amorphous-phase InGaZnO4, Ga atom (bonded to 6 O; 3.02 Å from the defect) at interstitial H (charge -1; as H on metal; nearest metals Ga at 1.6 Å, Ga at 2.6 Å, In at 2.7 Å, Zn at 2.9 Å and Ga at 3.0 Å) | HSE06 on r2SCAN geometries (remark: such values missed their lab check; a learned potential made the glass; usually not the lowest form at this charge; the sign means little, as η is near 1) | ⁷¹Ga quadrupolar coupling constant C_Q 9.1 MHz